Calculated properties

amorphous Si<sub>2</sub>N<sub>2</sub>O with one added Na atom, q = +1, average of the lowest-energy sites of the cells | DFT (r2SCAN) (remark: this method missed its lab check; a learned potential made the glass; the guest binds to a flaw of the glass in some cells) | separation of the sodium atom from its closest neighbor 2.28 angstrom
hexagonal SiC in P6<sub>3</sub>mc, interstitial sodium at the basal 90° Shockley partial with an carbon core, 4H polytype, Burgers vector 1/3⟨1-100⟩, line along ⟨11-20⟩, glide plane (0001), core structure: glide set, with the double-period reconstruction, one defect per 12.3 Å of line | DFT (r2SCAN) | d<sub>NN</sub>(Na), bulk, q = +1 2.09 angstrom | Löwdin charge of Na in the bulk, charge state +1 0.82 e
additional Na atom in phosphosilicate glass (PSG) containing one P atom for every eight Si atoms, q = +1, average of the lowest-energy sites of the cells | DFT (r2SCAN) (remark: this method missed its lab check; the glass is a bond-switching model) | separation of the sodium atom from its closest neighbor 2.21 angstrom
amorphous SrTiO<sub>3</sub> with one added Na atom, q = +1, average of the lowest-energy sites of the cells | DFT (r2SCAN) (remark: this method missed its lab check; a learned potential made the glass) | separation of the sodium atom from its closest neighbor 2.29 angstrom